First-principles data

Q: What does r²SCAN+rVV10 give for YBi intermetallic (#194)?
A: The R at λ = 450 nm is 43 %, the R at λ = 550 nm is 40 %, the R at λ = 633 nm is 40 % and the R at λ = 650 nm is 39 %.